At the r2SCANh level, thallous telluride (P-3m1) (+4.5% biaxial strain in the (0001) plane, other dimensions held) shows a calculated VBM–CBM gap of 0.85 eV. According to HSE06 hybrid DFT, AlIn6Sb7 (R3m) (-1.5% uniaxial strain along [1-100]) has a calculated VBM–CBM gap of 0.46 eV. According to B3PW91, Al3InP2Sb2 (Cmm2) has a calculated VBM–CBM gap of 1.50 eV. At the HSEsol level, zincblende indium mononitride (+6.75% shear strain between [110] and [001]) shows a calculated VBM–CBM gap of 0.37 eV. Experiment gives unstrained InN (zincblende, F-43m) a band gap of 0.61 eV (direct). At the rSCAN level, InPtMnTi (F-43m) (on the lattice of TiMnPtAl) (remark: doubtful) shows a calculated VBM–CBM gap of 0.00 eV. At the HSE06 hybrid DFT level, Al4NiCoRu2 (Immm) shows a calculated VBM–CBM gap of 0.00 eV. At the TPSS level, PtIrNi2Al4 (Pmm2) shows a calculated VBM–CBM gap of 0.00 eV. At the M05-2X level, Mg2Cd5Te7 (R3m) shows a calculated VBM–CBM gap of 4.12 eV. At the BEEF-vdW level, AlPd7Ge2 (I4/mmm) shows a calculated VBM–CBM gap of 0.00 eV. At the HSE06 hybrid DFT level, PdCr2Te6 (P-31m) (at 4 GPa) shows a calculated VBM–CBM gap of 0.00 eV. At the HSE06 hybrid DFT level, PbCoGdSi2 (Aem2) (at 2.5 GPa) shows a calculated VBM–CBM gap of 0.00 eV. According to HSE06 hybrid DFT, Pd4Sr2As3 (I-4m2) has a calculated VBM–CBM gap of 0.00 eV. At the HSE06 hybrid DFT level, ZnNaP (P-6m2) shows a calculated VBM–CBM gap of 1.21 eV. According to r2SCAN meta-GGA, PdRh5Fe2 (I4/mmm) has a calculated VBM–CBM gap of 0.00 eV. At the HSE06+D3 level, C2H4Sb4 (Cc) shows a calculated VBM–CBM gap of 1.35 eV. According to QSGW, ramsdellite-type titanium(IV) oxide has a calculated VBM–CBM gap of 5.14 eV. In experiments on TiO2 (phase not stated), the band gap is 3.01 eV.